Calculated properties

With HSE06 hybrid DFT, we obtain for Te₂O₂I₇F (#1) a theoretical smallest valence-to-conduction band gap at the same k-point of 2.013 eV.